Simulation summary

[r2SCAN meta-GGA] H_i defect in amorphous In-W oxide, cation ratio In:W = 5:1, averaged across samples (remark: a learned potential made the glass; the activation energy is too high, to judge by measurements on In-Ga-Zn oxides): long-range E_m from the lowest-energy site in the +1 charge state = 1.35 eV
[HSE06 (relaxed in HSE06)] H_i defect in amorphous In-W oxide, cation ratio In:W = 14:1, S6 (156-atom structural model) (remark: a learned potential made the glass; the activation energy is too high, to judge by measurements on In-Ga-Zn oxides; the highest saddle's energy is only estimated): long-range E_m from the lowest-energy site in the +1 charge state = 1.50 eV
[HSE06 (relaxed in HSE06)] amorphous indium gallium zinc oxide (In:Ga:Zn = 3:1:1 in atomic ratio) with interstitial hydrogen, S2 (168-atom structural model) (remark: a learned potential made the glass; the activation energy is too high, to judge by measurements): long-range E_m from the lowest-energy site in the +1 charge state = 1.29 eV
[HSE06 (relaxed in HSE06)] amorphous indium gallium zinc oxide (In:Ga:Zn = 10:1:1 in atomic ratio) with interstitial hydrogen, S6 (177-atom structural model) (remark: a learned potential made the glass; the activation energy is too high, to judge by measurements): long-range E_m from the lowest-energy site in the +1 charge state = 1.27 eV
[HSE06 hybrid DFT] interstitial H in amorphous In-Hf oxide (In:Hf = 5:1), 155-atom sample no. 1 (remark: a learned potential made the glass; the activation energy is too high, to judge by measurements on In-Ga-Zn oxides): long-range E_m from the lowest-energy site in the +1 charge state = 1.44 eV
[DD-PBE0] interstitial H in amorphous In-Sn-Zn oxide (In:Sn:Zn = 3:1:2), 145-atom sample no. 3 (remark: a learned potential made the glass; the activation energy is too high, to judge by measurements on In-Ga-Zn oxides): long-range E_m from the lowest-energy site in the +1 charge state = 1.17 eV
[DD-PBE0] amorphous indium gallium zinc oxide (In:Ga:Zn = 1:4:1 in atomic ratio) with interstitial hydrogen, S6 (174-atom structural model) (remark: a learned potential made the glass; the activation energy is too high, to judge by measurements): long-range E_m from the lowest-energy site in the +1 charge state = 1.38 eV